DFT results

ωB97M-V/SMD//B3LYP-D4 run on formation of SiH(OH)(ONH2)(SiH3) and SiH4 from NH2OH and SiH(OH)(SiH3)2 in aqueous solution, in pure water, 1 M undissociated molecules, continuum solvation only (remark: checked against only a few measurements) finished: Gibbs energy of reaction at 25 °C = -101.7 kJ/mol, electronic energy of reaction = -100.4 kJ/mol
DD-r2SCAN run on α-alumina (space group R-3c), complex of carbon replacing aluminum and an oxygen-site vacancy, total magnetic moment 0 μB for q = +3 and 1 μB for q = +2, metastable configuration at q = +3 (remark: one charge is never the lowest (negative U); the carrier changes its orbital on the way; such barriers missed their lab check, and real ones can be far lower) finished: Marcus capture barrier (electron capture at charge +3) = 1.09 eV, classical capture barrier from the configuration-coordinate curves (hole capture at charge +2) = 0.42 eV, Marcus capture barrier (hole capture at charge +2) = 0.28 eV
optB88-vdW//rev-vdW-DF2 run on the reaction Pt(CH3)3(Cp)* → Pt(CH2)(CH3)2(Cp)* + H* on Si-terminated PtSi(011) (axes b < a < c) precovered with 3.8 N(CH3)2 per nm², 1.58 nm² cell (remark: the same calculation in rev-vdW-DF2 missed its lab check on clean surfaces' barriers) finished: activation barrier from the adsorbed reactant = 1.64 eV, energy of the transition state relative to the gas-phase reactant = 0.92 eV
HSE06 run on baddeleyite-type hafnium oxide, complex of carbon replacing oxygen and lanthanum replacing hafnium, O site in a shell of 4 Hf, mean radius 2.20 Å, charge states 0 and -1 with net moments of 1 μB and 0 μB respectively (remark: the host also self-traps holes; such values missed their lab check) finished: emission width at 0 K (hole capture at charge -1) = 0.52 eV
r2SCAN with a full core hole run on amorphous Ga2O3, O atom (neighbours Ga at 1.88 Å (which has 4 O), Ga at 1.90 Å (4 O), Ga at 1.94 Å (4 O); 2.56 Å from the defect) at an O vacancy (charge 0; the missing O was bonded to 3 Ga; nearest metals Ga at 1.4 Å, Ga at 1.8 Å, Ga at 2.2 Å, Ga at 2.8 Å and Ga at 3.0 Å) (remark: such values missed their lab check; a learned potential made the glass) finished: shift of the onset of the O K-edge absorption (relative to the same atom without the defect) = -0.23 eV, shift of the centroid of the O K-edge absorption (relative to the same atom without the defect) = -0.13 eV
r2SCAN-D4//ωB97X-D3(BJ) run on the product complex of the gas-phase ligand exchange Sb(N(CH3)2)3 + SiH2Cl2 → Sb(N(CH3)2)2Cl + SiH2ClN(CH3)2, singlet (remark: not checked against measurements) finished: enthalpy at 298 K relative to the separated reactants = -82.1 kJ/mol
optB86b-vdW on r2SCAN geometries run on Nb2N (space group P-31m), Mn migration by the vacancy mechanism, on Nb's site, paired with a vacancy of Nb (remark: not checked against measurements; activation energies built on it missed their lab check) finished: migration barrier (within the (001) plane) = 2.61 eV, upper bound on the migration barrier (in all three dimensions) = 3.18 eV, top of the highest hop in which the guest moves (above the lowest guest-vacancy pair) = 2.11 eV
rev-vdW-DF2 run on reaction AlH(CH3)2* → AlH(CH3)* + CH3* on Al-terminated γ-TiAl(110) precovered with 8.8 Cl per nm², A = 1.37 nm² (remark: the layer has a lower arrangement that the search missed; the surface itself rearranges; counts from the reactant's rearranged layer; the top may be too high, as its layer is in a higher form than the reactant's; the search may have missed a lower arrangement of the layer; may include a further rebuilding of the surface; the layer is metastable) finished: Al-C distance in the transition state (breaking bond) = 2.46 Å, magnitude of the transition state's imaginary frequency (rigid slab) = 7 cm-1, net Bader charge on the adsorbate in the transition state = -0.59 e, zero-point correction to the forward barrier = 0.01 eV